sapphire (Al2O3) by r2SCAN => r2SCAN work of adhesion to Ni(111) 1.21 J m⁻²